PBEsol predicts that the band of the O-H stretch of OH bonded to Hf (one mode per cell) at the reacting site before the step O-H* + TiCl4 → O-TiCl3* + HCl on hydroxylated (-111) surface of monoclinic HfO2 with 2.3 terminal OH/nm² and 2.3 bridging OH/nm² (1.3 nm² cell) (remark: such values missed their lab check in r2SCAN+rVV10) has a harm. freq. of 3704 cm^-1.

r²SCAN predicts that Pd diffusion by exchange with a vacancy in cubic RuTi (space group Pm-3m, cubic) (on Ti's site, paired with a vacancy of Ti) has a net Bader charge of the Pd atom in the transition state of -0.56 e, a Pd magnetic moment at the saddle point of 0 μB, a defect relaxation volume in the saddle-point configuration of -0.7 Å^3, a d_min(Pd-Ru) at the TS of 2.71 Å and a d_min(Pd-Ti) at the TS of 2.92 Å.

rev-vdW-DF2 gives chd adsorbed on Ru(0001) precovered with 2.9 CH2CHCH2 per nm² (1.02 nm² cell, chd: 1,3-cyclohexadiene) a shortest adsorbate-to-substrate C–Ru bond distance of 2.15 Å and a longest intra-adsorbate C-C bond length of 1.53 Å.

PBEsol on HSE06 geometries gives Cu replacing Ge in argutite (germania) (charge -2, spin 1/2, about C2h symmetry, nucleus: Cu with 6 O at 1.95 to 2.05 Å, part of the defect and with the most spin) (remark: transition-metal guests' couplings missed their lab check; the orbital term is left out, and may be large) a ⁶³Cu anisotropic hyperfine constant b (A∥ = a + 2b) of 170 MHz.

r2SCAN on HSE06 geometries gives Ni replacing Ti in rutile titanium dioxide (space group P42/mnm, tetragonal) (charge +1, spin 1/2, about C1 symmetry, nucleus: Ti with 6 O at 1.80 to 2.19 Å, 2.19 Å from the atom with the most spin) (remark: this charge is never the stable one; the ground state is unsure) a N↑ − N↓ in the atom's Voronoi cell of -0.016 electrons.

PBEsol on HSE06 geometries predicts that a Si vacancy (charge -2; 7.7 Å into the Si0.5Ge0.5 from the interface; nearest its centre are Ge at 1.8 Å, Si at 1.9 Å and Ge at 2.0 Å) in a stack of pseudomorphic Si0.5Ge0.5 on Si(001) (remark: atoms' shifts narrowly missed their lab check; one small model of the interface; not converged with the cell's size) has an initial-state Ge 2p core-level shift (CLS) in binding energy due to the defect for a single atom at 3.7 Å from its centre (lower in value of 2 inequivalent sites there) of -0.43 eV, an initial-state Ge 2p BE shift due to the defect for the atom with the higher of 2 distinct values 3.7 Å from its center of -0.37 eV, an initial-state contribution to the defect-induced Si 2p binding-energy shift of an atom 3.7 Å from the defect's center of -0.30 eV, an initial-state contribution to the defect-induced Ge 2p binding-energy shift of an atom 3.8 Å from the defect's center of -0.44 eV, a defect-induced initial-state Si 2p binding-energy shift averaged over 3 atoms 3.9 Å from the defect center (lower-valued of 2 site types at that distance) of -0.52 eV and an initial-state contribution to the defect-induced Si 2p binding-energy shift ΔE_B, averaged over 2 atoms 3.9 Å from the defect center (algebraically higher of 2 distinct shifts at that distance) of -0.45 eV.

BEEF-vdW on rev-vdW-DF2 geometries predicts that an ordered monolayer of the thiol C8H18S (R-SH → RS* + H*, R = octyl, H* on a surface anion) on clean MgO(100) surface (3.79 molecules per nm², 1 per cell) (remark: not checked against measurements; protons moved, so the layer isn't quite the equation's product) has a per-molecule reaction energy ΔE_r (from the uncoated surface and gaseous reactant, ΔE_r < 0 favorable) of -0.84 eV.

LC-ωPBE-D3(BJ)/SMD//B3LYP-D4 predicts that H3O⁺-assisted Si–O bond scission of Si(OH)F2-OH by aqueous HF (3 further explicit waters, etchant at 1 mol/L, its parts already together, associative path) (remark: this method missed its lab check) has a Gibbs free energy of the first transition state (Si-F bond formation and H transfer) relative to the separated reactants at 25 °C of 50.3 kJ/mol and a free energy of intermediate 1 (adduct) at 25 °C with respect to the separated reactants of 25.7 kJ/mol.

HSE06 gives Pd on Si's site in β-Si3N4 (space group P63/m) (charge -3, spin 1/2, about C1 symmetry, nucleus: N with 3 Si at 1.72 to 1.77 Å, 3.14 Å from the atom with the most spin) an a_iso(¹⁴N) of 4.79 MHz, an axial part b of the ¹⁴N hyperfine interaction (A∥ = a_iso + 2b) of 1.02 MHz, a quadrupolar coupling constant C_Q for nitrogen-14 of -2.24 MHz, a quadrupolar asymmetry parameter η_Q of 0.22, a N↑ − N↓ in the atom's Voronoi cell of 0.023 electrons and a s-orbital spin population in the atom's PAW sphere of 0.002 electrons.

rev-vdW-DF2//r2SCAN+rVV10 gives the reaction O-H* + O-HfCl3* → (O)2HfCl2* + HCl (later ligand exchange; following O-H* + HfCl4 → O-HfCl3* + HCl; the grafted Hf is bonded to one O and two OH of the surface) on OH-terminated α-Al2O3(0001) with a bridging-OH coverage of 15.3 per nm² (1.37 nm² cell) (remark: r2SCAN+rVV10 missed its lab check on barriers; a lower path may exist; the path ends above the lowest product, and the step's own rise may be far lower) an overall energy barrier including desorption (largest rise from any state to a later one) of 2.01 eV.

RPBE//rev-vdW-DF2 predicts that dissociation of adsorbed Rh(hfac)(CO)2 into adsorbed Rh(CF3C(O)CC(CF3)O)(CO)2 and adsorbed H on Rh(111) carrying 5.7 preadsorbed CO per nm² (1.57 nm² cell, hfac: hexafluoroacetylacetonate) (remark: the barrier may be too high, as the path starts above the reactants' lowest state; the reactant is unbound in this method, so this means little) has an activation barrier relative to the adsorbed reactant of 1.07 eV.

harmonic transition-state theory on r2SCAN+rVV10//rev-vdW-DF2 gives CHC(O)CCHO* + O* → CC(O)CCHO* + OH* on Ir(100) (remark: the same calculation in rev-vdW-DF2 missed its lab check on barriers; a lower minimum lies just before the saddle) a log10 k_fwd (s⁻¹ per site, unit coverages) at 200 °C of 6.2, a log10 k_fwd (s⁻¹ per site, unit coverages) at 300 °C of 7.4 and a log10 k_fwd (s⁻¹ per site, unit coverages) at 400 °C of 8.2.